Relaxed structures from a DFT study of MgZnO2 (Pmc21) with Al on 3.12% of the Zn sites (6.6×10²⁰ cm⁻³); ordered alloy, periodic array of neutral dopants, at the undoped r2SCAN lattice

They can include metastable forms, forms that only their symmetry keeps from distorting, and reference structures, such as a clean host or a free molecule. Many lattices were held, and may come from another functional.

A doped cell (1 Al, 32 Mg, 64 O and 31 Zn atoms), relaxed in r2SCAN on the undoped crystal's lattice:
128
Lattice="6.5291 0 10.3053 6.5291 0 -10.3053 6.5291 11.228 0" pbc="T T T"
Al 8.161 1.867 -7.731
Mg 9.796 4.652 -7.72
Zn 11.423 7.488 -7.717
Mg 13.068 10.272 -7.723
O 6.692 1.001 -7.171
O 8.161 3.578 -7.204
O 9.781 6.515 -7.12
O 11.433 9.387 -7.138
Mg 6.534 0.959 -5.143
Mg 9.789 0.959 -5.143
Zn 8.161 3.739 -5.115
Zn 11.439 3.747 -5.143
Mg 9.792 6.577 -5.146
Mg 13.059 6.57 -5.146
Zn 14.69 9.349 -5.142
Zn 11.417 9.355 -5.142
O 4.899 1.854 -4.584
O 8.161 1.86 -4.574
O 6.537 4.692 -4.569
O 9.786 4.692 -4.569
O 8.161 7.477 -4.559
O 11.426 7.474 -4.562
O 13.056 10.322 -4.568
O 9.792 10.317 -4.541
Zn 4.89 1.866 -2.582
Zn 8.161 1.866 -2.566
Zn 11.433 1.866 -2.582
Mg 6.527 4.661 -2.582
Mg 9.795 4.661 -2.582
Mg 13.063 4.657 -2.571
Zn 8.161 7.486 -2.567
Zn 11.428 7.484 -2.567
Zn 14.69 7.48 -2.564
Mg 9.79 10.275 -2.57
Mg 13.055 10.271 -2.585
Mg 16.325 10.271 -2.585
O 3.249 0.926 -1.955
O 6.522 0.917 -1.983
O 9.8 0.917 -1.983
O 4.895 3.749 -1.998
O 11.428 3.749 -1.998
O 8.161 3.753 -2.003
O 6.528 6.528 -1.972
O 9.795 6.528 -1.972
O 13.059 6.524 -1.962
O 8.161 9.37 -1.978
O 11.424 9.372 -1.988
O 14.69 9.371 -2.001
Mg 3.263 0.952 0.005
Mg 6.526 0.952 -0.008
Mg 9.797 0.952 -0.008
Mg 13.06 0.952 0.005
Zn 4.904 3.748 -0.009
Zn 8.161 3.745 -0.006
Zn 11.419 3.748 -0.009
Zn 14.69 3.767 0.008
Mg 6.529 6.57 0.002
Mg 9.794 6.57 0.002
Mg 13.056 6.57 0.009
Mg 16.325 6.57 0.009
Zn 8.161 9.351 0.008
Zn 11.424 9.358 0.004
Zn 14.69 9.358 -0.008
Zn 17.957 9.358 0.004
O 4.885 1.859 0.59
O 8.161 1.856 0.58
O 11.438 1.859 0.59
O 3.261 4.686 0.619
O 6.527 4.694 0.603
O 9.795 4.694 0.603
O 13.061 4.686 0.619
O 4.898 7.476 0.598
O 8.161 7.473 0.594
O 11.425 7.476 0.598
O 14.69 7.474 0.589
O 6.534 10.323 0.619
O 9.789 10.323 0.619
O 13.058 10.312 0.599
O 16.323 10.312 0.599
O 1.632 1.851 0.778
Zn 4.911 1.886 2.564
Zn 8.161 1.865 2.568
Zn 11.411 1.886 2.564
Mg 6.529 4.662 2.575
Mg 9.794 4.662 2.575
Mg 13.056 4.652 2.585
Zn 8.161 7.48 2.585
Zn 11.428 7.488 2.588
Zn 14.69 7.493 2.576
Mg 9.784 10.272 2.582
Mg 13.06 10.267 2.568
Mg 16.321 10.267 2.568
O 3.101 1.001 3.134
O 6.506 0.914 3.173
O 9.816 0.914 3.173
O 4.89 3.747 3.167
O 8.161 3.747 3.155
O 11.433 3.747 3.167
O 6.525 6.531 3.187
O 9.798 6.531 3.187
O 13.071 6.515 3.185
O 8.161 9.373 3.17
O 11.419 9.387 3.168
O 14.69 9.372 3.168
Mg 6.531 0.95 5.146
Mg 9.792 0.95 5.146
Zn 8.161 3.747 5.142
Zn 11.412 3.747 5.162
Mg 9.793 6.57 5.159
Mg 13.059 6.577 5.159
Zn 11.435 9.355 5.163
Zn 14.69 9.359 5.162
O 4.894 1.854 5.721
O 8.161 1.86 5.724
O 8.161 7.473 5.747
O 11.426 7.474 5.744
O 9.796 10.322 5.737
O 6.534 4.696 5.764
O 9.788 4.696 5.764
O 13.06 10.317 5.764
Zn 8.161 1.868 7.702
Mg 9.789 4.657 7.735
Zn 11.424 7.484 7.738
Mg 13.061 10.275 7.735
O 8.161 3.735 8.346
O 9.793 6.524 8.344
O 11.428 9.372 8.318
O 6.544 0.926 8.351
